Relaxed structures from a DFT study of the reaction SiH3CH3* → SiH2CH3* + H* on Si-terminated tetragonal WSi2(112) precovered with 6.4 Br per nm²

They can include metastable forms and reference structures, such as a clean host or a free molecule. Learned potentials proposed many of the starting structures, and made any amorphous part.

A slab (Br8Si60W24), relaxed in rev-vdW-DF2 with the first 48 atoms held:
92
Lattice="12.8777 0 0 -3.2607 9.6582 0 0 0 25" pbc="T T F"
Si 3.079 3.092 6
Si 9.518 3.092 6
Si -0.154 6.311 6
Si 6.285 6.311 6
Si 3.051 9.531 6
Si 9.49 9.531 6
Si 5.51 2.3 6.67
Si 11.949 2.3 6.67
Si 2.276 5.519 6.67
Si 8.715 5.519 6.67
Si -0.957 8.739 6.67
Si 5.482 8.739 6.67
W 1.479 1.485 7.322
W 7.918 1.485 7.322
W 4.685 4.705 7.322
W 11.124 4.705 7.322
W 1.451 7.924 7.322
W 7.89 7.924 7.322
Si 3.887 0.671 7.973
Si 10.326 0.671 7.973
Si 0.654 3.89 7.973
Si 7.093 3.89 7.973
Si 3.86 7.109 7.973
Si 10.299 7.109 7.973
Si 3.085 3.098 8.643
Si 9.524 3.098 8.643
Si -0.148 6.317 8.643
Si 6.29 6.317 8.643
Si 3.057 9.537 8.643
Si 9.496 9.537 8.643
W 5.493 2.283 9.294
W 11.932 2.283 9.294
W 2.26 5.503 9.294
W 8.699 5.503 9.294
W -0.973 8.722 9.294
W 5.465 8.722 9.294
Si 1.462 1.468 9.946
Si 7.901 1.468 9.946
Si 4.668 4.688 9.946
Si 11.107 4.688 9.946
Si 1.435 7.907 9.946
Si 7.874 7.907 9.946
Si 3.893 0.676 10.616
Si 10.332 0.676 10.616
Si 0.66 3.896 10.616
Si 7.099 3.896 10.616
Si 3.866 7.115 10.616
Si 10.304 7.115 10.616
W 3.093 3.094 11.253
W 9.506 3.102 11.258
W -0.169 6.31 11.271
W 6.29 6.296 11.276
W 3.067 9.54 11.264
W 9.494 9.519 11.267
Si 5.505 2.296 11.883
Si 11.914 2.298 11.907
Si 2.296 5.511 11.868
Si 8.642 5.563 11.898
Si -0.971 8.723 11.878
Si 5.5 8.74 11.891
Si 7.93 1.505 12.629
Si 11.257 4.639 12.617
Si 1.471 1.451 12.764
Si 4.664 4.662 12.759
Si 1.435 7.896 12.779
Si 7.887 7.91 12.829
W 3.902 0.669 13.117
W 0.725 3.902 13.141
W 3.861 7.129 13.118
W 10.339 0.71 13.187
W 10.355 7.168 13.237
W 7.105 3.827 13.274
Si 3.082 3.031 13.859
Si -0.106 6.253 13.874
Si 6.162 6.488 13.862
Si 3.057 9.475 13.854
Si 9.485 9.497 13.855
Si 9.412 4.796 14.029
Si 5.547 2.121 14.502
Si -0.567 2.159 14.511
Si 2.386 5.535 14.483
Si -0.692 8.69 14.487
Si 5.486 8.826 14.538
Si 9.186 2.522 14.563
Br 6.542 5.052 15.671
Br 9.777 6.37 15.794
Br 5.247 2.019 16.747
Br 2.386 5.504 16.742
Br -0.686 8.715 16.745
Br -0.337 2.099 16.756
Br 8.9 2.525 16.809
Br 5.484 8.505 16.781
